Rb3Pr2PmO6 [No. 12] / r²SCAN / electron effective mass m*: 0.62 m₀
Hg3Sb2At2 [No. 2] / r2SCAN+rVV10 / mean Hg Bader volume: 30.0 Å^3 / mean Sb Bader volume: 31.9 Å^3 / mean At Bader volume: 43.5 Å^3
Sr2Au2SbP [No. 187] / r2SCAN+rVV10 / density of states at the Fermi level with spin-orbit coupling: 0.06 per eV per atom
CuPSe3 [P42/mnm] / r²SCAN / electron effective mass m*: 2.30 m₀
BaYScO4 [Pnma] / r²SCAN / mean Ba Bader volume: 23.4 Å^3 / mean Y Bader volume: 12.4 Å^3 / mean Sc Bader volume: 8.5 Å^3 / mean O Bader volume: 14.5 Å^3
V5Mo2Rh [No. 139] / r²SCAN / C11: 429 GPa / C12: 131 GPa / C13: 142 GPa / C33: 419 GPa / C44: 72.0 GPa / C66: 72.4 GPa
RbAuZrS3 [No. 11] / r2SCAN+rVV10 / electron density-of-states effective mass: 1.6 m₀ / 300 K effective density of conduction-band states N_C: 5.3e+19 cm^-3 / energy difference between the first and second conduction bands: 0.11 eV / effective mass (holes): 1.0 m₀ / hole density-of-states effective mass: 2.0 m₀ / N_v at room temperature: 7e+19 cm^-3
LaY3Co8 [No. 160] / r²SCAN / formation energy: -0.03 eV atom⁻¹
KNa(SH)2 [C2/m] / r2SCAN+rVV10 / 3p-projected electron count per K site in the occupied bands: 6.0 / DOS-weighted average of E − E_VBM over occupied K 3p states: -12.86 eV / 1s-projected electron count per H site in the occupied bands: 0.6 / DOS-weighted average of E − E_VBM over occupied H 1s states: -5.30 eV / 3p-projected electron count per S site in the occupied bands: 5.0 / DOS-weighted average of E − E_VBM over occupied S 3p states: -1.57 eV
CaMg2TcN4 [No. 31] / r2SCAN shifted to the HSE06 gap / index of refraction for a-polarized light (589 nm): 1.37 / refractive index at 589 nm for light polarized along b: 1.79 / n (E ∥ c, λ = 589 nm): 1.80
Sr4ZnAl [No. 123] / r²SCAN (remark: metallic, and in good metals electrons carry most of the heat) / Wiedemann–Franz electronic thermal conductivity at room temperature: 17 W/(m·K) / B/G ratio: 1.43 / P-wave velocity V_P: 3.42 km/s / v_t: 2.05 km/s / Debye velocity: 2.27 km/s / Debye temperature: 201 K / minimum lattice thermal conductivity: 0.37 W/(m·K)
BaRh4Ge6 [No. 121] / r²SCAN / imaginary part of the interband dielectric function at 3 eV: 18 / imaginary part of the interband dielectric function at 5 eV: 9.1